{"compound": "K₂TlCaBr₅", "space_group": "Cmc2₁", "method": "r2SCAN+rVV10", "centre of gravity of the occupied Br 4p states with respect to the top of the valence band [eV]": -1.79}
{"compound": "Ag₂Ga₂TeSe₃", "space_group": "C2", "method": "r2SCAN+rVV10", "centre of gravity of the occupied Te 5s states with respect to the top of the valence band [eV]": -11.19, "number of 5p electrons per tellurium atom in filled states": 4.4, "centre of gravity of the occupied Te 5p states with respect to the top of the valence band [eV]": -2.54, "number of 4p electrons per selenium atom in filled states": 4.6, "centre of gravity of the occupied Se 4p states with respect to the top of the valence band [eV]": -3.10}
{"compound": "Sr₂LaAgTe₄", "space_group": "P2/m", "method": "r2SCAN+rVV10", "centre of gravity of the occupied Te 5s states with respect to the top of the valence band [eV]": -10.35, "number of 5p electrons per tellurium atom in filled states": 5.0, "centre of gravity of the occupied Te 5p states with respect to the top of the valence band [eV]": -1.95}
{"compound": "RbGeI3", "space_group": "Pnma", "method": "r2SCAN+rVV10", "centre of gravity of the occupied I 5p states with respect to the top of the valence band [eV]": -1.83}
{"compound": "CsCuPuTe₃", "space_group": "Cmcm", "method": "r2SCAN+rVV10", "centre of gravity of the occupied Pu 5f states with respect to the top of the valence band [eV]": -1.32, "number of 5s electrons per tellurium atom in filled states": 1.7, "centre of gravity of the occupied Te 5s states with respect to the top of the valence band [eV]": -10.55, "number of 5p electrons per tellurium atom in filled states": 4.5, "centre of gravity of the occupied Te 5p states with respect to the top of the valence band [eV]": -2.02}
{"compound": "Pd₃P₂Se₆S₂", "space_group": "P-3m1", "method": "r2SCAN+rVV10", "centre of gravity of the occupied S 3p states with respect to the top of the valence band [eV]": -2.26}
{"compound": "Ba₂ZnSi₂S₇", "space_group": "C2/c", "method": "r2SCAN+rVV10", "centre of gravity of the occupied S 3p states with respect to the top of the valence band [eV]": -1.90}
{"compound": "Cs2PbCl6", "space_group": "Fm-3m", "method": "r2SCAN+rVV10", "centre of gravity of the occupied Cl 3p states with respect to the top of the valence band [eV]": -0.98}
{"compound": "CsEuBr₃", "space_group": "Pnma", "method": "r2SCAN+rVV10", "centre of gravity of the occupied Br 4p states with respect to the top of the valence band [eV]": -4.57}
{"compound": "CuAlI₂Cl₂", "space_group": "C2", "method": "r2SCAN+rVV10", "centre of gravity of the occupied Cl 3p states with respect to the top of the valence band [eV]": -4.12}
{"compound": "Na2SrCeTe4", "space_group": "P2/m", "method": "r2SCAN+rVV10", "centre of gravity of the occupied Te 5p states with respect to the top of the valence band [eV]": -1.28}
{"compound": "Bi₄As₂S₃", "space_group": "P-3m1", "method": "r2SCAN+rVV10", "centre of gravity of the occupied As 4p states with respect to the top of the valence band [eV]": -2.14, "number of 3p electrons per sulfur atom in filled states": 4.6, "centre of gravity of the occupied S 3p states with respect to the top of the valence band [eV]": -2.58}
{"compound": "CrPaSe₄", "space_group": "C2/c", "method": "DFT-r2SCAN", "centre of gravity of the occupied Se 4p states with respect to the top of the valence band [eV]": -2.76}
{"compound": "RbKPuCl₆", "space_group": "Cc", "method": "r2SCAN+U", "centre of gravity of the occupied Pu 5f states with respect to the top of the valence band [eV]": -1.48, "number of 3p electrons per chlorine atom in filled states": 5.4, "centre of gravity of the occupied Cl 3p states with respect to the top of the valence band [eV]": -1.38}
{"compound": "K₃UBr₆", "space_group": "P2₁/c", "method": "r2SCAN+U", "centre of gravity of the occupied Br 4p states with respect to the top of the valence band [eV]": -3.27}
{"compound": "RbKWS₄", "space_group": "P2₁/m", "method": "r2SCAN+rVV10", "centre of gravity of the occupied S 3p states with respect to the top of the valence band [eV]": -1.88}
{"compound": "AgCuIn₂Te₂Se₂", "space_group": "C2", "method": "r2SCAN+rVV10", "centre of gravity of the occupied Se 4p states with respect to the top of the valence band [eV]": -3.38}
{"compound": "AgBi₂InSe₅", "space_group": "Cmc2₁", "method": "r2SCAN+rVV10", "centre of gravity of the occupied In 5s states with respect to the top of the valence band [eV]": -6.19, "number of 5p electrons per indium atom in filled states": 1.6, "number of 4p electrons per selenium atom in filled states": 4.6, "centre of gravity of the occupied Se 4p states with respect to the top of the valence band [eV]": -2.72}
{"compound": "Rb₂PaBr₄Cl₂", "space_group": "C2/m", "method": "r2SCAN+rVV10", "centre of gravity of the occupied Br 4p states with respect to the top of the valence band [eV]": -3.50, "number of 3p electrons per chlorine atom in filled states": 5.4, "centre of gravity of the occupied Cl 3p states with respect to the top of the valence band [eV]": -4.08}
{"compound": "Tl3Nd2TbTe6", "space_group": "C2/m", "method": "r2SCAN+rVV10", "centre of gravity of the occupied Te 5s states with respect to the top of the valence band [eV]": -11.12, "number of 5p electrons per tellurium atom in filled states": 4.5, "centre of gravity of the occupied Te 5p states with respect to the top of the valence band [eV]": -2.60}
{"compound": "AgAlBr3Cl", "space_group": "P1", "method": "r2SCAN+rVV10", "centre of gravity of the occupied Cl 3p states with respect to the top of the valence band [eV]": -2.62}
{"compound": "Mn₃Sn₅Br₁₆", "space_group": "Cm", "method": "r2SCAN+U+rVV10", "centre of gravity of the occupied Br 4p states with respect to the top of the valence band [eV]": -2.53}
{"compound": "Nb₂SiTe₄", "space_group": "P-1", "method": "r2SCAN+rVV10", "centre of gravity of the occupied Te 5p states with respect to the top of the valence band [eV]": -3.31}
{"compound": "BaAl₂As₂", "space_group": "P2₁/c", "method": "r2SCAN+rVV10", "centre of gravity of the occupied As 4p states with respect to the top of the valence band [eV]": -2.51}